CdNiSe2 (R3m), -0.8% biaxial strain in the (0001) plane by GGA-PBE => V/N 23.8 Å3/atom